Relaxed structures from a DFT study of these cases, among others:
- the reaction SnBr2* + F* + HBr(g) → SnBr3* + HF(g) at a top Sn atom (originally bonded to 6 F) on SnF4(001)
- the reaction SnBr3* + F* → Sn vacancy + SnFBr3(g) at a top Sn atom (originally bonded to 6 F) on SnF4(001)
- the reaction Sn* + 4 F* → Sn vacancy + SnF4(g) at a top Sn atom (originally bonded to 6 F) on SnF4(001)
- the reaction Sn* + 4 F* + 3 HBr(g) → Sn vacancy + SnFBr3(g) + 3 HF(g) at a top Sn atom (originally bonded to 6 F) on SnF4(001)
- the etch reaction SnF4(s) + 3 HBr(g) → SnFBr3(g) + 3 HF(g) of bulk SnF4 (I4/mmm)
- the reaction SnBr2* + F* + SiBr4(g) → SnBr3* + SiFBr3(g) at a top Sn atom (originally bonded to 6 F) on SnF4(001)
- the reaction Sn* + 4 F* + 3 SiBr4(g) → Sn vacancy + SnFBr3(g) + 3 SiFBr3(g) at a top Sn atom (originally bonded to 6 F) on SnF4(001)
- a top Sn atom (originally bonded to 6 F) carrying 2 Br (the surface has 2 F fewer) on SnF4(001)

They can include metastable forms and reference structures, such as a clean host or a free molecule. Learned potentials proposed many of the starting structures, and made any amorphous part.

A slab (3 Br, 117 F and 30 Sn atoms), relaxed in r2SCAN+rVV10 with the first 40 atoms held:
150
Lattice="12.8433 0 0 0.0001 12.8432 0 0 0 30" pbc="T T F"
F 6.421 -0.001 6
F 2.568 1.284 6
F 11.558 2.568 6
F 7.705 3.852 6
F 3.853 5.136 6
F 0 6.421 6
F 8.99 7.705 6
F 5.137 8.99 6
F 1.284 10.274 6
F 10.274 11.558 6
Sn 6.421 -0.001 7.871
F 4.495 0.642 7.851
F 10.916 0.641 7.852
Sn 2.568 1.284 7.872
F 0.641 1.926 7.852
F 7.064 1.926 7.851
Sn 11.558 2.568 7.872
F 3.21 3.21 7.852
F 9.632 3.211 7.852
Sn 7.705 3.852 7.872
F 5.779 4.495 7.852
F 12.201 4.494 7.852
Sn 3.852 5.137 7.872
F 1.926 5.779 7.852
F 8.348 5.779 7.852
Sn -0.001 6.421 7.871
F 4.495 7.063 7.851
F 10.916 7.063 7.852
Sn 8.99 7.705 7.872
F 0.642 8.347 7.852
F 7.063 8.348 7.852
Sn 5.137 8.989 7.872
F 3.21 9.632 7.852
F 9.633 9.632 7.852
Sn 1.284 10.274 7.872
F 5.779 10.916 7.852
F 12.201 10.916 7.852
Sn 10.274 11.558 7.872
F 1.927 12.2 7.852
F 8.348 12.2 7.852
F 6.423 -0.001 9.761
F 2.57 1.283 9.761
F 8.973 1.269 9.798
F 11.55 2.562 9.761
F 7.701 3.846 9.76
F 1.276 3.862 9.813
F 3.853 5.136 9.762
F 10.271 5.165 9.81
F 0 6.427 9.761
F 6.408 6.389 9.819
F 2.574 7.705 9.821
F 8.985 7.715 9.762
F 5.141 8.99 9.76
F 11.581 8.997 9.798
F 1.289 10.274 9.763
F 7.705 10.293 9.8
F 3.866 11.557 9.846
F 10.277 11.558 9.76
F 0.012 12.827 9.795
F 5.144 2.564 9.852
F 9.609 3.238 11.639
F 7.041 8.334 11.647
Sn 0.012 0.005 11.685
F 4.524 0.628 11.744
F 10.918 0.602 11.667
Sn 9.014 1.301 11.685
F 0.616 1.941 11.683
F 7.065 1.909 11.744
Sn 5.128 2.57 11.742
F 3.197 3.209 11.695
Sn 1.277 3.858 11.704
F 5.796 4.483 11.745
F 12.191 4.498 11.698
Sn 10.272 5.148 11.702
F 1.922 5.782 11.709
F 8.334 5.761 11.729
Sn 6.416 6.413 11.71
F 4.496 7.069 11.729
F 10.892 7.075 11.69
Sn 2.571 7.703 11.711
F 0.649 8.351 11.701
Sn 11.571 8.988 11.688
F 3.261 9.612 11.712
F 9.664 9.668 11.669
Sn 7.723 10.246 11.688
F 5.801 10.928 11.739
F 12.19 10.925 11.748
Sn 3.855 11.548 11.736
F 1.931 12.206 11.699
F 8.353 12.2 11.732
F 12.821 0.051 13.57
F 9.153 1.416 13.557
F 5.055 2.577 13.627
F 1.255 3.868 13.592
F 10.227 5.115 13.591
F 12.764 6.426 13.636
F 6.408 6.459 13.598
F 2.562 7.696 13.599
F 11.527 8.969 13.572
F 7.76 10.071 13.559
F 1.404 10.237 13.613
F 3.811 11.589 13.621
F 2.495 1.328 13.672
F 11.488 2.616 13.697
F 3.842 5.109 13.677
F 8.98 7.717 13.696
F 7.55 3.683 13.903
F 5.131 9.19 13.876
F 9.899 11.66 14.039
Br 6.755 12.742 14.141
F 12.21 10.934 15.186
F 0.514 1.971 15.53
F 1.854 5.822 15.5
F 8.25 5.805 15.496
Sn 12.771 6.442 15.529
F 4.485 7.066 15.502
F 0.55 8.372 15.52
Sn 1.247 10.282 15.499
Sn 2.416 1.335 15.563
Sn 11.44 2.605 15.585
F 3.095 3.256 15.63
F 12.118 4.523 15.578
Sn 3.766 5.172 15.565
F 10.838 7.019 15.602
Sn 8.929 7.712 15.584
F 1.882 12.212 15.552
F 10.902 0.65 15.735
F 4.32 0.752 15.69
F 9.501 3.165 15.709
F 5.683 4.537 15.737
F 7.056 8.504 15.677
F 3.117 9.536 15.735
Sn 7.601 3.893 15.78
Sn 5.076 8.999 15.755
F 9.75 9.565 15.753
Sn 10.386 11.512 15.862
F 5.426 10.934 16.242
F 6.854 2.082 16.305
Sn 6.125 0.089 16.455
F 2.29 1.331 17.438
F 3.683 5.245 17.437
F 12.832 6.459 17.401
F 1.101 10.331 17.365
F 11.509 2.654 17.459
F 8.898 7.623 17.458
F 11.228 11.294 17.544
Br 8.398 12.026 17.466
F 7.778 4.236 17.616
F 5.07 8.647 17.598
Br 5.274 0.358 18.705

A slab (3 Br, 117 F and 30 Sn atoms), relaxed in r2SCAN+rVV10 with the first 40 atoms held:
150
Lattice="12.8433 0 0 0.0001 12.8432 0 0 0 30" pbc="T T F"
F 6.421 -0.001 6
F 2.568 1.284 6
F 11.558 2.568 6
F 7.705 3.852 6
F 3.853 5.136 6
F 0 6.421 6
F 8.99 7.705 6
F 5.137 8.99 6
F 1.284 10.274 6
F 10.274 11.558 6
Sn 6.421 -0.001 7.871
F 4.495 0.642 7.851
F 10.916 0.641 7.852
Sn 2.568 1.284 7.872
F 0.641 1.926 7.852
F 7.064 1.926 7.851
Sn 11.558 2.568 7.872
F 3.21 3.21 7.852
F 9.632 3.211 7.852
Sn 7.705 3.852 7.872
F 5.779 4.495 7.852
F 12.201 4.494 7.852
Sn 3.852 5.137 7.872
F 1.926 5.779 7.852
F 8.348 5.779 7.852
Sn -0.001 6.421 7.871
F 4.495 7.063 7.851
F 10.916 7.063 7.852
Sn 8.99 7.705 7.872
F 0.642 8.347 7.852
F 7.063 8.348 7.852
Sn 5.137 8.989 7.872
F 3.21 9.632 7.852
F 9.633 9.632 7.852
Sn 1.284 10.274 7.872
F 5.779 10.916 7.852
F 12.201 10.916 7.852
Sn 10.274 11.558 7.872
F 1.927 12.2 7.852
F 8.348 12.2 7.852
F 6.419 -0.001 9.76
F 2.574 1.284 9.762
F 11.545 2.565 9.761
F 7.704 3.848 9.761
F 1.287 3.857 9.802
F 3.864 5.13 9.761
F 10.258 5.144 9.802
F 6.438 6.401 9.803
F 12.836 6.421 9.761
F 2.563 7.694 9.79
F 8.99 7.711 9.763
F 5.147 8.991 9.761
F 11.551 9.008 9.804
F 1.281 10.275 9.762
F 7.718 10.299 9.844
F 3.861 11.567 9.792
F 10.272 11.564 9.761
F 12.841 12.832 9.799
F 8.959 1.273 9.874
F 5.162 2.561 9.854
F 3.231 9.619 11.646
Sn 0.001 0.005 11.689
F 4.53 0.623 11.742
F 10.91 0.603 11.702
F 0.61 1.94 11.673
Sn 5.136 2.568 11.744
F 3.212 3.222 11.688
F 9.596 3.232 11.707
Sn 1.285 3.852 11.693
F 5.834 4.477 11.749
F 12.199 4.48 11.681
Sn 10.279 5.138 11.692
F 1.927 5.776 11.695
Sn 6.419 6.424 11.691
F 4.485 7.036 11.661
F 10.907 7.067 11.675
Sn 2.568 7.702 11.681
F 0.643 8.343 11.672
F 7.076 8.344 11.675
Sn 11.561 8.989 11.693
F 9.66 9.708 11.731
Sn 7.709 10.276 11.734
F 12.185 10.925 11.746
F 5.789 10.957 11.73
Sn 3.846 11.551 11.681
F 1.925 12.206 11.673
Sn 8.995 1.289 11.764
F 7.049 1.886 11.818
F 8.341 5.76 11.76
F 8.306 12.217 11.81
F 12.837 0.038 13.576
F 2.496 1.308 13.582
F 9.121 1.346 13.635
F 5.061 2.556 13.627
F 1.278 3.848 13.583
F 10.31 5.115 13.578
F 12.834 6.399 13.628
F 6.391 6.461 13.577
F 2.566 7.693 13.57
F 9.068 7.833 13.6
F 5.085 8.94 13.581
F 11.591 8.956 13.578
F 1.402 10.242 13.568
F 7.646 10.237 13.617
F 3.839 11.546 13.567
F 3.896 5.137 13.659
F 11.518 2.565 13.752
F 7.555 3.523 14.054
F 9.937 11.639 14.054
F 7.008 0.325 14.781
F 8.392 5.804 15.212
F 12.26 10.922 15.228
F 4.422 0.589 15.413
F 5.733 10.901 15.412
Sn 2.535 1.301 15.471
F 3.254 3.206 15.522
Sn 3.847 5.147 15.548
F 1.913 5.743 15.517
Sn 0.003 6.416 15.518
Sn 9.01 7.702 15.486
F 0.658 8.342 15.5
F 7.084 8.353 15.459
Sn 5.15 8.971 15.469
Sn 1.308 10.269 15.457
F 1.906 12.214 15.527
F 0.619 1.937 15.576
Sn 11.529 2.571 15.639
F 12.187 4.496 15.599
F 10.911 6.997 15.573
F 4.378 7.105 15.587
F 3.236 9.648 15.593
F 5.836 4.807 15.708
F 9.877 9.518 15.732
F 10.904 0.639 15.795
F 9.596 3.179 15.802
Sn 7.719 4.004 15.874
Sn 10.418 11.493 15.876
Sn 6.086 12.689 16.371
F 2.589 1.342 17.349
F 5.272 8.97 17.345
F 1.223 10.287 17.33
Br 6.551 2.24 17.395
F 3.765 5.094 17.423
F 0.05 6.463 17.391
F 8.868 7.596 17.353
Br 8.317 11.711 17.403
F 11.64 2.615 17.511
F 8.098 4.76 17.567
F 11.245 11.324 17.571
Br 4.807 12.028 18.342

A slab (3 Br, 117 F and 30 Sn atoms), relaxed in r2SCAN+rVV10 with the first 40 atoms held:
150
Lattice="12.8433 0 0 0.0001 12.8432 0 0 0 30" pbc="T T F"
F 6.421 -0.001 6
F 2.568 1.284 6
F 11.558 2.568 6
F 7.705 3.852 6
F 3.853 5.136 6
F 0 6.421 6
F 8.99 7.705 6
F 5.137 8.99 6
F 1.284 10.274 6
F 10.274 11.558 6
Sn 6.421 -0.001 7.871
F 4.495 0.642 7.851
F 10.916 0.641 7.852
Sn 2.568 1.284 7.872
F 0.641 1.926 7.852
F 7.064 1.926 7.851
Sn 11.558 2.568 7.872
F 3.21 3.21 7.852
F 9.632 3.211 7.852
Sn 7.705 3.852 7.872
F 5.779 4.495 7.852
F 12.201 4.494 7.852
Sn 3.852 5.137 7.872
F 1.926 5.779 7.852
F 8.348 5.779 7.852
Sn -0.001 6.421 7.871
F 4.495 7.063 7.851
F 10.916 7.063 7.852
Sn 8.99 7.705 7.872
F 0.642 8.347 7.852
F 7.063 8.348 7.852
Sn 5.137 8.989 7.872
F 3.21 9.632 7.852
F 9.633 9.632 7.852
Sn 1.284 10.274 7.872
F 5.779 10.916 7.852
F 12.201 10.916 7.852
Sn 10.274 11.558 7.872
F 1.927 12.2 7.852
F 8.348 12.2 7.852
F 5.154 2.541 9.721
F 6.42 0.004 9.76
F 2.582 1.279 9.761
F 8.965 1.274 9.779
F 11.552 2.553 9.761
F 7.704 3.841 9.762
F 1.244 3.858 9.813
F 3.852 5.13 9.76
F 10.283 5.145 9.811
F 12.84 6.428 9.761
F 6.428 6.466 9.802
F 2.571 7.71 9.828
F 8.994 7.712 9.761
F 5.136 9.005 9.762
F 11.55 9 9.845
F 1.285 10.274 9.762
F 10.267 11.562 9.762
F 0.03 12.82 9.843
F 7.722 10.282 9.86
F 3.846 11.578 9.854
Sn 5.125 2.597 11.604
F 3.184 3.181 11.608
F 5.792 4.512 11.591
F 10.913 0.606 11.664
Sn 9.003 1.29 11.665
F 0.671 1.909 11.723
F 7.04 1.883 11.739
F 9.633 3.213 11.656
Sn 1.274 3.853 11.705
F 12.19 4.478 11.717
Sn 10.271 5.14 11.702
F 1.924 5.777 11.703
F 8.349 5.789 11.69
Sn 6.424 6.434 11.694
F 4.494 7.066 11.713
F 10.905 7.063 11.719
Sn 2.568 7.707 11.719
F 0.641 8.346 11.721
F 7.066 8.356 11.73
Sn 11.559 8.986 11.735
F 3.211 9.637 11.728
F 12.184 10.915 11.75
F 5.8 10.968 11.727
Sn 3.857 11.564 11.744
Sn 0.003 12.837 11.733
F 4.544 0.653 11.76
F 9.634 9.641 11.761
Sn 7.712 10.278 11.752
F 1.944 12.23 11.775
F 8.308 12.227 11.762
F 9.095 1.304 13.545
F 5.04 2.778 13.472
F 1.323 3.803 13.59
F 7.712 3.809 13.596
F 10.255 5.108 13.589
F 6.409 6.377 13.579
F 2.561 7.702 13.605
F 11.548 8.944 13.621
F 7.65 10.306 13.637
F 3.946 11.546 13.626
F 12.814 12.837 13.619
F 11.602 2.497 13.664
F 3.793 5.103 13.686
F 12.84 6.351 13.669
F 8.928 7.674 13.733
F 5.17 9.002 13.687
F 1.268 10.294 13.696
F 10.111 11.507 13.867
F 2.822 1.128 13.975
Br 6.623 1.271 15.079
F 9.654 3.107 15.528
Sn 7.697 3.685 15.49
F 4.452 7.031 15.511
F 0.659 8.259 15.541
F 3.189 9.69 15.531
F 0.714 1.913 15.575
Sn 11.602 2.459 15.555
F 12.172 4.422 15.567
F 5.821 4.499 15.572
Sn 3.862 5.07 15.573
F 1.904 5.65 15.618
F 8.338 5.627 15.586
Sn 12.827 6.341 15.56
F 10.889 6.992 15.585
Sn 8.938 7.583 15.621
Sn 5.098 8.976 15.574
Sn 1.222 10.217 15.588
F 12.122 10.77 15.579
F 10.909 0.549 15.658
F 3.372 3.082 15.738
F 7.009 8.263 15.675
F 9.58 9.513 15.745
F 5.799 10.904 15.72
Sn 10.199 11.464 15.758
F 1.675 12.189 15.76
Sn 2.622 1.153 15.854
F 8.318 12.054 16.099
F 4.24 0.005 16.308
Sn 6.315 12.455 17.068
F 11.573 2.508 17.428
F 7.723 3.571 17.364
F 3.91 5.15 17.444
F 12.812 6.368 17.432
F 4.897 8.858 17.436
F 8.929 7.491 17.492
F 1.255 10.098 17.459
F 10.502 11.437 17.612
F 2.327 1.391 17.689
Br 7.051 10.719 18.627
Br 5.801 1.39 18.692

A slab (3 Br, 117 F and 30 Sn atoms), relaxed in r2SCAN+rVV10 with the first 40 atoms held:
150
Lattice="12.8433 0 0 0.0001 12.8432 0 0 0 30" pbc="T T F"
F 6.421 -0.001 6
F 2.568 1.284 6
F 11.558 2.568 6
F 7.705 3.852 6
F 3.853 5.136 6
F 0 6.421 6
F 8.99 7.705 6
F 5.137 8.99 6
F 1.284 10.274 6
F 10.274 11.558 6
Sn 6.421 -0.001 7.871
F 4.495 0.642 7.851
F 10.916 0.641 7.852
Sn 2.568 1.284 7.872
F 0.641 1.926 7.852
F 7.064 1.926 7.851
Sn 11.558 2.568 7.872
F 3.21 3.21 7.852
F 9.632 3.211 7.852
Sn 7.705 3.852 7.872
F 5.779 4.495 7.852
F 12.201 4.494 7.852
Sn 3.852 5.137 7.872
F 1.926 5.779 7.852
F 8.348 5.779 7.852
Sn -0.001 6.421 7.871
F 4.495 7.063 7.851
F 10.916 7.063 7.852
Sn 8.99 7.705 7.872
F 0.642 8.347 7.852
F 7.063 8.348 7.852
Sn 5.137 8.989 7.872
F 3.21 9.632 7.852
F 9.633 9.632 7.852
Sn 1.284 10.274 7.872
F 5.779 10.916 7.852
F 12.201 10.916 7.852
Sn 10.274 11.558 7.872
F 1.927 12.2 7.852
F 8.348 12.2 7.852
F 8.963 1.267 9.72
F 6.426 0.001 9.76
F 2.583 1.284 9.762
F 11.551 2.568 9.761
F 1.289 3.85 9.828
F 7.701 3.839 9.761
F 3.853 5.135 9.762
F 10.28 5.176 9.813
F 0.006 6.424 9.761
F 6.399 6.391 9.842
F 2.579 7.713 9.844
F 8.974 7.712 9.761
F 5.14 8.996 9.762
F 11.567 8.982 9.811
F 1.29 10.27 9.761
F 7.696 10.299 9.779
F 10.263 11.56 9.762
F 0.044 12.836 9.802
F 5.157 2.574 9.854
F 3.861 11.543 9.86
F 10.934 0.628 11.591
Sn 9.019 1.296 11.603
F 9.604 3.237 11.608
F 4.547 0.62 11.727
F 0.645 1.927 11.712
Sn 5.143 2.563 11.744
F 3.216 3.209 11.727
Sn 1.286 3.853 11.719
F 12.199 4.496 11.702
Sn 10.275 5.146 11.705
F 8.331 5.749 11.722
F 1.925 5.78 11.721
Sn 6.416 6.418 11.732
F 4.494 7.08 11.75
F 10.901 7.074 11.716
Sn 2.565 7.705 11.734
F 0.641 8.358 11.718
F 7.029 8.35 11.665
Sn 11.562 8.993 11.702
F 9.635 9.632 11.657
Sn 7.712 10.261 11.665
F 12.211 10.915 11.69
F 1.935 12.199 11.73
F 8.305 12.224 11.739
Sn 0.013 12.84 11.694
F 7.075 1.876 11.76
F 5.807 4.477 11.773
F 3.219 9.63 11.76
F 5.805 10.956 11.761
Sn 3.856 11.552 11.751
F 9.201 1.382 13.471
F 7.724 10.171 13.546
F 12.799 0.012 13.58
F 5.126 2.476 13.626
F 1.28 3.858 13.605
F 10.227 5.097 13.59
F 6.416 6.449 13.618
F 2.522 7.716 13.62
F 11.529 9.008 13.589
F 3.884 11.613 13.637
F 10.233 11.552 13.597
F 2.581 1.252 13.689
F 11.528 2.626 13.687
F 3.872 5.15 13.697
F 12.773 6.423 13.669
F 8.921 7.663 13.663
F 1.251 10.336 13.733
F 5.086 9.15 13.861
F 7.551 3.603 13.971
Br 7.696 12.644 15.08
F 0.611 1.969 15.517
F 3.268 3.232 15.537
F 1.837 5.761 15.541
F 9.527 9.611 15.528
Sn 10.107 11.566 15.491
F 10.924 0.599 15.573
Sn 2.555 1.323 15.577
Sn 11.491 2.558 15.574
F 12.072 4.516 15.62
Sn 3.796 5.199 15.588
F 8.337 5.707 15.573
Sn 12.763 6.437 15.56
F 4.347 7.142 15.575
F 10.845 7.093 15.567
Sn 8.881 7.661 15.554
F 0.572 8.374 15.584
Sn 1.163 10.325 15.621
F 12.048 10.923 15.589
F 4.484 0.621 15.72
F 9.503 3.048 15.735
F 6.97 8.349 15.654
F 3.092 9.685 15.741
F 1.842 12.255 15.674
F 5.768 4.749 15.758
Sn 5.043 9.064 15.753
Sn 7.575 3.799 15.851
F 5.638 10.943 16.087
F 6.426 2.183 16.302
Sn 6.033 0.103 17.067
F 2.442 1.519 17.439
F 11.569 2.512 17.446
F 12.791 6.452 17.432
F 8.93 7.692 17.427
F 9.99 11.543 17.365
F 3.679 5.169 17.459
F 1.072 10.335 17.492
F 5.016 8.763 17.607
F 7.815 4.095 17.686
Br 4.3 12.193 18.619
Br 7.806 0.635 18.69

A molecule (3 Br, 1 F and 1 Sn atoms), relaxed in r2SCAN+rVV10:
5
pbc="F F F"
Sn -0.025 0.018 0.016
F -1.396 1.005 0.893
Br 1.186 1.606 -1.382
Br -1.144 -1.704 -1.298
Br 1.379 -0.925 1.771
